compound  symmetry  system  functional  remark  minimum eigenvalue of the elastic dipole tensor P(q = -2), electron chemical potential at the VBM (positive for a defect that expands the host) [eV]  middle eigenvalue of the elastic dipole tensor, charge state -2, EF at the valence band maximum (positive for lattice expansion) [eV]  P_max(q = -2, EF = E_VBM), largest eigenvalue of the elastic dipole tensor (positive = expansion) [eV]
monoclinic HfO2  P21/c  Al on Hf's site next to La on Hf's site, in its lowest form at each charge  HSE  not checked against measurements  0.5  9.3  24.8